Computed values

| compound | symmetry | functional | result |
|---|---|---|---|
| Rb2Y2HfSe6 | C2/m | r2SCAN+rVV10 | avg. Bader vol. (Rb) 28.9 Å3; avg. Bader vol. (Y) 15.1 Å3; avg. Bader vol. (Hf) 13.4 Å3; avg. Bader vol. (Se) 37.9 Å3 |
| cobalt(III) sulfide (Co2S3) | R-3c | r²SCAN | elastic stiffness constant C11 275 GPa; elastic stiffness constant C12 77.4 GPa; elastic stiffness constant C13 96.8 GPa; elastic stiffness constant C33 213 GPa; elastic stiffness constant C44 118 GPa; elastic stiffness constant C14 -14.6 GPa |
| Y4NiZn | F-43m | r²SCAN | n(Y 4d) per atom summed over filled states 2.2; EF-referenced center of mass of the occupied Y 4d partial DOS -1.35 eV; n(Ni 3d) per atom summed over filled states 8.9; EF-referenced center of mass of the occupied Ni 3d partial DOS -2.12 eV; n(Zn 3d) per atom summed over filled states 10; EF-referenced center of mass of the occupied Zn 3d partial DOS -6.95 eV |
| Ti3AgN | Pm-3m | r²SCAN | n(Ti 3d) per atom summed over filled states 2.8; EF-referenced center of mass of the occupied Ti 3d partial DOS -2.03 eV; n(Ag 4d) per atom summed over filled states 9.7; EF-referenced center of mass of the occupied Ag 4d partial DOS -5.33 eV; n(N 2p) per atom summed over filled states 4.2; EF-referenced center of mass of the occupied N 2p partial DOS -5.49 eV |
| ZnCrO3 | C2/c | HSE06 | calculated band-gap energy 1.72 eV |
| AgAlTeSe | Cc | r2SCAN+rVV10 shifted to the HSE06 gap | n∞ 2.60; electronic dielectric constant 6.75; optical constant n at 589 nm 2.85; optical birefringence (λ → ∞) 0.062; birefringence Δn at 589 nm 0.073; energy at which direct absorption first reaches 1 per micrometre 2.38 eV |
| Mg3Ag4In | P4/mmm | r²SCAN | ΔEf -0.19 eV/atom |
| Rb2Ge3P3 | C2/m | r2SCAN+rVV10 | shortest Ge–P bond length 2.32 Å; shortest Rb–Ge bond length 3.39 Å; shortest Rb–P bond length 3.42 Å |